DFT results

AuAgY2Sr2Se6 (space group #38) by LDA (remark: doubtful: it includes the strain energy of another functional's geometry) -> E_form -1.52 eV per atom
barium titanium tantalum oxide Ba2TiTaO6 (space group #225) by SevenNet-0 (machine-learned potential) -> E_form -3.07 eV per atom